Simulation summary

wolframite-type InNbO$_4$ | DFT (r2SCAN) | vibrational free energy at 50 K: 68 meV/atom | vibrational free energy at 100 K: 67 meV/atom | vibrational free energy at 200 K: 58 meV/atom | vibrational free energy at 298 K: 42 meV/atom | vibrational free energy at 600 K: -42 meV/atom | vibrational free energy at 1000 K: -209 meV/atom
NaHoP2O7 [P21/c] | DFT (r2SCAN) | vibrational free energy at 50 K: 87 meV/atom | vibrational free energy at 100 K: 85 meV/atom | vibrational free energy at 200 K: 76 meV/atom | vibrational free energy at 298 K: 60 meV/atom | vibrational free energy at 600 K: -22 meV/atom | vibrational free energy at 1000 K: -182 meV/atom
WO$_2$ [Fm-3m] | r2SCAN+U | vibrational free energy at 50 K: 77 meV/atom | vibrational free energy at 100 K: 76 meV/atom | vibrational free energy at 200 K: 70 meV/atom | vibrational free energy at 298 K: 57 meV/atom | vibrational free energy at 600 K: -15 meV/atom | vibrational free energy at 1000 K: -166 meV/atom
Sc$_2$Se$_3$ [P2$_1$/m] | r2SCAN+rVV10 | vibrational free energy at 50 K: 31 meV/atom | vibrational free energy at 100 K: 27 meV/atom | vibrational free energy at 200 K: 8 meV/atom | vibrational free energy at 298 K: -22 meV/atom | vibrational free energy at 600 K: -156 meV/atom | vibrational free energy at 1000 K: -393 meV/atom
Tl$_2$PbCu(NO$_2$)$_6$ [Fmmm] | DFT (r2SCAN) | vibrational free energy at 50 K: 79 meV/atom | vibrational free energy at 100 K: 75 meV/atom | vibrational free energy at 200 K: 57 meV/atom | vibrational free energy at 298 K: 31 meV/atom | vibrational free energy at 600 K: -82 meV/atom | vibrational free energy at 1000 K: -283 meV/atom
Sr2Bi2O2Se3 [C2/m] | DFT (r2SCAN) | vibrational free energy at 50 K: 30 meV/atom | vibrational free energy at 100 K: 24 meV/atom | vibrational free energy at 200 K: 0.0 meV/atom | vibrational free energy at 298 K: -34 meV/atom | vibrational free energy at 600 K: -182 meV/atom | vibrational free energy at 1000 K: -437 meV/atom
BaCoTeO$_6$ [C2] | r2SCAN+U | vibrational free energy at 50 K: 70 meV/atom | vibrational free energy at 100 K: 68 meV/atom | vibrational free energy at 200 K: 59 meV/atom | vibrational free energy at 298 K: 42 meV/atom | vibrational free energy at 600 K: -44 meV/atom | vibrational free energy at 1000 K: -212 meV/atom
AgMgGaTe$_3$ [Cm] | r2SCAN+rVV10 | vibrational free energy at 50 K: 23 meV/atom | vibrational free energy at 100 K: 15 meV/atom | vibrational free energy at 200 K: -12 meV/atom | vibrational free energy at 298 K: -51 meV/atom | vibrational free energy at 600 K: -214 meV/atom | vibrational free energy at 1000 K: -490 meV/atom
Li(H$_2$SeO$_3$)(HSeO$_3$) [Pc] | DFT (r2SCAN) | vibrational free energy at 50 K: 124 meV/atom | vibrational free energy at 100 K: 122 meV/atom | vibrational free energy at 200 K: 113 meV/atom | vibrational free energy at 298 K: 98 meV/atom | vibrational free energy at 600 K: 24 meV/atom | vibrational free energy at 1000 K: -123 meV/atom
fergusonite PrNbO$_4$ | DFT (r2SCAN) | vibrational free energy at 50 K: 65 meV/atom | vibrational free energy at 100 K: 63 meV/atom | vibrational free energy at 200 K: 53 meV/atom | vibrational free energy at 298 K: 35 meV/atom | vibrational free energy at 600 K: -56 meV/atom | vibrational free energy at 1000 K: -232 meV/atom
MnCu$_7$ [Fm-3m] | DFT (r2SCAN) | vibrational free energy at 50 K: 31 meV/atom | vibrational free energy at 100 K: 28 meV/atom | vibrational free energy at 200 K: 10 meV/atom | vibrational free energy at 298 K: -18 meV/atom | vibrational free energy at 600 K: -148 meV/atom | vibrational free energy at 1000 K: -381 meV/atom
Ba$_3$Sc$_4$O$_9$ [R-3] | DFT (r2SCAN) | vibrational free energy at 50 K: 55 meV/atom | vibrational free energy at 100 K: 53 meV/atom | vibrational free energy at 200 K: 42 meV/atom | vibrational free energy at 298 K: 22 meV/atom | vibrational free energy at 600 K: -77 meV/atom | vibrational free energy at 1000 K: -265 meV/atom
NaNbO$_3$ [Pna2$_1$] | DFT (r2SCAN) | vibrational free energy at 50 K: 61 meV/atom | vibrational free energy at 100 K: 60 meV/atom | vibrational free energy at 200 K: 50 meV/atom | vibrational free energy at 298 K: 32 meV/atom | vibrational free energy at 600 K: -60 meV/atom | vibrational free energy at 1000 K: -238 meV/atom
MgRuO$_4$ [P2/c] | DFT (r2SCAN) | vibrational free energy at 50 K: 73 meV/atom | vibrational free energy at 100 K: 72 meV/atom | vibrational free energy at 200 K: 66 meV/atom | vibrational free energy at 298 K: 53 meV/atom | vibrational free energy at 600 K: -23 meV/atom | vibrational free energy at 1000 K: -178 meV/atom
Pu$_2$Pd$_2$In [P4/mbm] | DFT (r2SCAN) | vibrational free energy at 50 K: 14 meV/atom | vibrational free energy at 100 K: 6 meV/atom | vibrational free energy at 200 K: -27 meV/atom | vibrational free energy at 298 K: -72 meV/atom | vibrational free energy at 600 K: -254 meV/atom | vibrational free energy at 1000 K: -557 meV/atom
BaFeSi4O10 [P21212] | r2SCAN+U | vibrational free energy at 50 K: 90 meV/atom | vibrational free energy at 100 K: 88 meV/atom | vibrational free energy at 200 K: 79 meV/atom | vibrational free energy at 298 K: 63 meV/atom | vibrational free energy at 600 K: -15 meV/atom | vibrational free energy at 1000 K: -171 meV/atom
half-Heusler ScNiSb | DFT (r2SCAN) | vibrational free energy at 50 K: 34 meV/atom | vibrational free energy at 100 K: 31 meV/atom | vibrational free energy at 200 K: 16 meV/atom | vibrational free energy at 298 K: -11 meV/atom | vibrational free energy at 600 K: -134 meV/atom | vibrational free energy at 1000 K: -357 meV/atom
bixbyite Tm$_2$O$_3$ | DFT (r2SCAN) | vibrational free energy at 50 K: 59 meV/atom | vibrational free energy at 100 K: 57 meV/atom | vibrational free energy at 200 K: 46 meV/atom | vibrational free energy at 298 K: 28 meV/atom | vibrational free energy at 600 K: -66 meV/atom | vibrational free energy at 1000 K: -248 meV/atom
SnB5O7F3 [Cmc21] | DFT (r2SCAN) | vibrational free energy at 50 K: 112 meV/atom | vibrational free energy at 100 K: 111 meV/atom | vibrational free energy at 200 K: 103 meV/atom | vibrational free energy at 298 K: 90 meV/atom | vibrational free energy at 600 K: 24 meV/atom | vibrational free energy at 1000 K: -112 meV/atom
Li$_2$Cu$_2$O(SO$_4$)$_2$ [P4$_2$] | DFT (r2SCAN) | vibrational free energy at 50 K: 87 meV/atom | vibrational free energy at 100 K: 85 meV/atom | vibrational free energy at 200 K: 77 meV/atom | vibrational free energy at 298 K: 61 meV/atom | vibrational free energy at 600 K: -17 meV/atom | vibrational free energy at 1000 K: -174 meV/atom
Mg$_2$MnSc$_2$S$_6$ [C2/m] | DFT (r2SCAN) | vibrational free energy at 50 K: 40 meV/atom | vibrational free energy at 100 K: 38 meV/atom | vibrational free energy at 200 K: 24 meV/atom | vibrational free energy at 298 K: 1 meV/atom | vibrational free energy at 600 K: -112 meV/atom | vibrational free energy at 1000 K: -321 meV/atom
Ca$_4$RhO$_6$ [R-3c] | DFT (r2SCAN) | vibrational free energy at 50 K: 58 meV/atom | vibrational free energy at 100 K: 56 meV/atom | vibrational free energy at 200 K: 48 meV/atom | vibrational free energy at 298 K: 31 meV/atom | vibrational free energy at 600 K: -60 meV/atom | vibrational free energy at 1000 K: -236 meV/atom
SrAs [P-62m] | r2SCAN+rVV10 | vibrational free energy at 50 K: 23 meV/atom | vibrational free energy at 100 K: 18 meV/atom | vibrational free energy at 200 K: -6 meV/atom | vibrational free energy at 298 K: -42 meV/atom | vibrational free energy at 600 K: -195 meV/atom | vibrational free energy at 1000 K: -458 meV/atom
Ba$_4$TiSb$_4$ [P4$_2$/nmc] | r2SCAN+rVV10 | vibrational free energy at 50 K: 17 meV/atom | vibrational free energy at 100 K: 8 meV/atom | vibrational free energy at 200 K: -24 meV/atom | vibrational free energy at 298 K: -67 meV/atom | vibrational free energy at 600 K: -245 meV/atom | vibrational free energy at 1000 K: -541 meV/atom
CaMn7O12 [Im-3] | r2SCAN+U | vibrational free energy at 50 K: 64 meV/atom | vibrational free energy at 100 K: 62 meV/atom | vibrational free energy at 200 K: 55 meV/atom | vibrational free energy at 298 K: 39 meV/atom | vibrational free energy at 600 K: -45 meV/atom | vibrational free energy at 1000 K: -213 meV/atom
BaPdIrO$_6$ [P312] | DFT (r2SCAN) | vibrational free energy at 50 K: 66 meV/atom | vibrational free energy at 100 K: 63 meV/atom | vibrational free energy at 200 K: 53 meV/atom | vibrational free energy at 298 K: 34 meV/atom | vibrational free energy at 600 K: -57 meV/atom | vibrational free energy at 1000 K: -234 meV/atom
NiAl2S4 [P4122] | DFT (r2SCAN) | vibrational free energy at 50 K: 49 meV/atom | vibrational free energy at 100 K: 48 meV/atom | vibrational free energy at 200 K: 38 meV/atom | vibrational free energy at 298 K: 19 meV/atom | vibrational free energy at 600 K: -80 meV/atom | vibrational free energy at 1000 K: -268 meV/atom
Fe$_3$(PO$_4$)$_2$(OH)$_2$ [P2$_1$/c] | r2SCAN+U | vibrational free energy at 50 K: 113 meV/atom | vibrational free energy at 100 K: 112 meV/atom | vibrational free energy at 200 K: 105 meV/atom | vibrational free energy at 298 K: 92 meV/atom | vibrational free energy at 600 K: 23 meV/atom | vibrational free energy at 1000 K: -118 meV/atom
CsTmZnSe$_3$ [Cmcm] | r2SCAN+rVV10 | vibrational free energy at 50 K: 21 meV/atom | vibrational free energy at 100 K: 15 meV/atom | vibrational free energy at 200 K: -12 meV/atom | vibrational free energy at 298 K: -50 meV/atom | vibrational free energy at 600 K: -211 meV/atom | vibrational free energy at 1000 K: -485 meV/atom
RbAu(IO3)4 [C2] | DFT (r2SCAN) | vibrational free energy at 50 K: 61 meV/atom | vibrational free energy at 100 K: 57 meV/atom | vibrational free energy at 200 K: 42 meV/atom | vibrational free energy at 298 K: 19 meV/atom | vibrational free energy at 600 K: -88 meV/atom | vibrational free energy at 1000 K: -285 meV/atom
HfTiS$_6$ [Pm] | r2SCAN+rVV10 | vibrational free energy at 50 K: 45 meV/atom | vibrational free energy at 100 K: 42 meV/atom | vibrational free energy at 200 K: 29 meV/atom | vibrational free energy at 298 K: 6 meV/atom | vibrational free energy at 600 K: -104 meV/atom | vibrational free energy at 1000 K: -309 meV/atom
PbS2 [I4/mcm] | DFT (r2SCAN) | vibrational free energy at 50 K: 27 meV/atom | vibrational free energy at 100 K: 20 meV/atom | vibrational free energy at 200 K: -7 meV/atom | vibrational free energy at 298 K: -45 meV/atom | vibrational free energy at 600 K: -203 meV/atom | vibrational free energy at 1000 K: -471 meV/atom